PBEsol gives a neutral iridium antisite on the scandium site in cubic Ir4ScSr (space group F-43m) (24-atom cell) an average DOS within approximately ±0.4 eV of the Fermi level of 0.898 states/eV per atom.